Crystal & Space group & Method & Magnetic moment [Bohr magnetons per atom] \\
\hline
SrCaPb & P63/mmc & r2SCAN & 0.00 \\